Calculated properties

monoclinic ZrO2 (space group P21/c), Al on Zr's site next to interstitial H, charge -2; r²SCAN (remark: such values missed their lab check, which had only other elements); initial-state Zr 3d binding-energy shift from the perfect crystal (one atom 1.9 Å from the defect's centre) -0.53 eV; initial-state Zr 3d binding-energy shift from the perfect crystal (one atom 2.2 Å from the defect's centre) -0.37 eV; initial-state Zr 3d binding-energy shift from the perfect crystal (one atom 2.4 Å from the defect's centre) -0.37 eV; initial-state Zr 3d binding-energy shift from the perfect crystal (one atom 4.2 Å from the defect's centre) -0.53 eV